{"formula": "CsRb2InBr2Cl2", "sg": "P2/m", "xc": "r2SCAN meta-GGA", "formation energy [eV per atom]": -1.81}